Q: What does SCAN give for Bi replacing vanadium (Bi_V) in LuVO4 in C2/c (sublattice concentration 1/4) (remark: doubtful: it includes the strain energy of another functional's geometry)?
A: The substitution energy is 7.3 eV.

Task: estimate the GGA-PBEsol result for Zn replacing Ni (Zn_Ni) (4-fold site) in Ni5B3 in Fmmm (sublattice concentration 1/20).
Answer: substitution energy 1.2 eV

Task: estimate the AM05 result for P replacing As (P_As) in KZnAs in P-6m2 (sublattice concentration 1/12) (remark: doubtful: it includes the strain energy of another functional's geometry).
Answer: substitution energy 0.0 eV

Task: estimate the rMS-RPBEl result for Ag substituting for Cu in Au5CuBi in P4/mmm (1 in 4) (remark: doubtful: it includes the strain energy of another functional's geometry).
Answer: substitution energy 0.0 eV

Q: What does r²SCAN give for Zn replacing Mg (Zn_Mg) (4-fold site) in Mg3Nb6O11 in P-3m1 (sublattice concentration 1/6)?
A: The substitution energy is 2.6 eV.

Q: What does HSE give for In replacing Pd (In_Pd) (site 1 of 2) in D022 TaPd3 in I4/mmm (sublattice concentration 1/27)?
A: The substitution energy is 0.8 eV.

Task: estimate the r²SCAN result for H replacing O (H_O) (site 3 of 3) in thortveitite (Sc2Si2O7) in C2/m (sublattice concentration 1/21).
Answer: substitution energy 6.8 eV

Task: estimate the GGA-PBEsol result for Mg substituting for Al in Ti3AlC in Pm-3m (1 in 8).
Answer: substitution energy 1.2 eV

Q: What does PET-MAD-S 1.6 (machine-learned potential) give for Lu replacing Y (Lu_Y) in Y3AlO in Pm-3m (sublattice concentration 1/24)?
A: The substitution energy is 0.0 eV.

Q: What does r2SCAN+D3(BJ) give for Sb replacing P (Sb_P) (next to 3 Al and 1 In) in InAl3P2As2 in Cm (sublattice concentration 1/8)?
A: The substitution energy is 1.1 eV.

Q: What does HSE give for Na substituting for Nb in NbPt2 in Immm (1 in 9) (remark: doubtful)?
A: The substitution energy is 3.4 eV.

Task: estimate the GGA-PBEsol result for Sn replacing In (Sn_In) in Sc4InAlN6 in P3m1 (sublattice concentration 1/4) (remark: doubtful).
Answer: substitution energy 0.0 eV

Q: What does rMS-RPBEl give for Rh replacing Co (Rh_Co) in Co3Si in P63/mmc (sublattice concentration 1/18) (remark: doubtful: it includes the strain energy of another functional's geometry)?
A: The substitution energy is 0.0 eV.

Task: estimate the r2SCAN+rVV10 result for B replacing O (B_O) in LaCr4Cu3O12 in Im-3 (sublattice concentration 1/24) (remark: doubtful: it includes the strain energy of another functional's geometry).
Answer: substitution energy 5.7 eV

Q: What does r²SCAN give for Te replacing Cu (Te_Cu) in stannite Cu2CdSnS4 (sublattice concentration 1/8) (remark: doubtful)?
A: The substitution energy is 2.7 eV.

Q: What does BLYP give for Cd replacing Zn (Cd_Zn) (next to 4 Se) in Hg4Zn2Se3Te3 in P3m1 (sublattice concentration 1/6) (remark: doubtful: it includes the strain energy of another functional's geometry)?
A: The substitution energy is -0.2 eV.

Task: estimate the r²SCAN result for Hf replacing Nb (Hf_Nb) in NbVSb4 in Cm (sublattice concentration 1/6).
Answer: substitution energy -0.3 eV

Q: What does PET-OMat-S+D3(BJ) (machine-learned potential) give for P substituting for Cd in ilmenite CdSnO3 in R-3 (1 in 8)?
A: The substitution energy is 1.2 eV.

Task: estimate the TM result for Ga replacing In (Ga_In) in LaPd9In2 in P4/mmm (sublattice concentration 1/4) (remark: doubtful: it includes the strain energy of another functional's geometry).
Answer: substitution energy 0.1 eV

Task: estimate the GGA-PBEsol result for Li substituting for Hg (site 2 of 3) in CdHg3Te4 in R3m (1 in 12).
Answer: substitution energy -0.8 eV

Task: estimate the r2SCAN+rVV10 result for P substituting for Sn in Nb2FePtSn2 in Fdd2 (1 in 8).
Answer: substitution energy 0.3 eV

Task: estimate the r2SCAN+SOC result for P replacing Se (P_Se) (next to 3 Cu and 1 Ti) in TiCu6GeSe8 in I-4m2 (sublattice concentration 1/16) (remark: doubtful: it includes the strain energy of another functional's geometry).
Answer: substitution energy 1.3 eV

Task: estimate the BEEF-vdW result for Pb replacing In (Pb_In) in Ag7In in Fm-3m (sublattice concentration 1/4) (remark: doubtful: it includes the strain energy of another functional's geometry).
Answer: substitution energy 0.6 eV

Task: estimate the HSE result for Ni replacing Au (Ni_Au) in BaAuCu in P-6m2 (sublattice concentration 1/8) (remark: doubtful: it includes the strain energy of another functional's geometry).
Answer: substitution energy 1.6 eV

Task: estimate the r²SCAN result for Ge replacing Ga (Ge_Ga) in MoMnFeGa in F-43m (sublattice concentration 1/8).
Answer: substitution energy 0.2 eV

Task: estimate the r2SCAN+rVV10 result for Mn replacing Ni (Mn_Ni) (next to 2 Ag, 4 Cu, 4 Ni and 2 Sn) in Ni8AgCu4Sn3 in Pmmm (sublattice concentration 1/16).
Answer: substitution energy 0.0 eV

Q: What does HSE give for Co replacing Cu (Co_Cu) in Ta4CuGa in I422 (sublattice concentration 1/4)?
A: The substitution energy is 0.0 eV.

Q: What does GGA-PBEsol give for Bi replacing Si (Bi_Si) (site 3 of 3) in Nb5Si3 in Fmmm (sublattice concentration 1/12)?
A: The substitution energy is 4.3 eV.

Task: estimate the PET-MAD-S 1.6 (machine-learned potential) result for Ge substituting for Sn in Hf5SnSb2 in C2/c (1 in 4).
Answer: substitution energy -0.8 eV

Task: estimate the r²SCAN result for Zr substituting for Nb in Li3LaNb4O12 in Im-3 (1 in 8).
Answer: substitution energy -2.3 eV

Task: estimate the GGA-PBEsol result for Mo replacing Fe (Mo_Fe) in CaFe6Ge6 in P6/mmm (sublattice concentration 1/18) (remark: doubtful).
Answer: substitution energy 0.6 eV

Q: What does r2SCAN+SOC give for Al replacing Ge (Al_Ge) in Ca2SnGeSe4 in P2/m (sublattice concentration 1/4) (remark: doubtful: it includes the strain energy of another functional's geometry)?
A: The substitution energy is 0.0 eV.